Simulation summary

When Pr2GeAs (space group Cmcm, No. 63) is calculated with r²SCAN, the shear modulus is 44 GPa and the Young's modulus is 109 GPa. When Bi5Se5S2 (space group C2/m, No. 12) is calculated with r²SCAN+rVV10, the energy of formation is -0.37 eV per atom. When Y4AlSe3 (space group Pm-3m, No. 221) is calculated with anisotropic Eliashberg theory in r²SCAN, the superconducting temperature by anisotropic Eliashberg theory in r2SCAN, with any correction for spin-orbit coupling is 0.0 K. When scheelite-type HfGeO4 is calculated with HSE06, with r²SCAN's spin-orbit correction, the calculated band gap in the photodiode is 6.22 eV. When BaRhP (space group P213, No. 198) is calculated with G0W0@r²SCAN, the lifetime of electrons at 2 eV by G0W0 is 9.2 fs, the inelastic mean free path of electrons at 2 eV by G0W0 is 1.9 nm, the inelastic mean free path of electrons at 5 eV by G0W0 is 0.6 nm, the lifetime of holes at 2 eV by G0W0 is 5.4 fs and the inelastic mean free path of holes at 2 eV by G0W0 is 0.5 nm. We ran r²SCAN on Ag2InGaO4 (space group P-3m1, No. 164) and found that its lattice thermal conductivity in its best direction at 300 K by the Boltzmann equation in r2SCAN is 17.68 W/(m K). We ran r²SCAN on HgZn2Se3 (space group Imm2) and found that its shear modulus is 23 GPa and its Young's modulus is 62 GPa. When Zn2Sn2AsP3 (space group C2) is calculated with r²SCANh, the calculated band gap is 1.52 eV. When LaScPt (space group P4/nmm) is calculated with r²SCAN, the energy of formation is -0.99 eV per atom. When the (110) surface of ScCoNiSi3 (space group I4/mmm, No. 139) (NSP calculation) is calculated with r²SCAN, the surface energy is 1.96 J/m². We ran HSE06 on Ba2Ta2O7 (space group Cmcm, No. 63) and found that its complexity factor of the electrons in HSE06 is 1.1, its electron mass in HSE06, in the lightest direction is 0.70 mₑ, its electron mass in HSE06, in the heaviest direction is 11.6 mₑ, its least vertical distance from the electrons' band to the next, near its edge, in HSE06 is 0.13 eV, its assured complexity factor of the electrons in HSE06 is 1.1 and its assured density-of-states mass of the electrons in HSE06 is 1.70 mₑ. We ran r²SCAN+U on NaCa3MgFeSi4O14 (space group P1, No. 1) and found that its largest longitudinal piezoelectric stress coefficient is 0.44 C/m² and its largest transverse coefficient e31,f of a clamped film is 0.75 C/m². When the (121) surface of Li3AuS2 (space group Ibam, No. 72) is calculated with r²SCAN, the ionization potential is 4.72 eV. We ran AMSET without the carriers' screening of phonons (r²SCAN's bands fitted to HSE06's, with spin-orbit coupling) on Ba3Ir(CN)3 (space group P63/m, No. 176) and found that its share of polar phonons in the pure crystal's scattering of holes at 600 K is 97 %, its ratio of the best axis's peak power factor with holes at 600 K by AMSET to the worst axis's at that doping is 9.4, its peak power factor with holes at 600 K by AMSET along the best axis is 9.7 μW/(cm K²), its conductivity with 10¹⁹ holes per cm³ at 600 K by AMSET is 2 S/cm and its mobility with 10¹⁹ holes per cm³ at 600 K by AMSET is 1 cm²/(V s). When the (112) surface of LaAgIn5 (space group P4/mmm, No. 123) is calculated with PBEsol, the work function is 3.92 eV. When the (10-1) surface of KTa2Se4 (space group Pm, No. 6) is calculated with PBEsol, the surface energy is 0.24 J/m².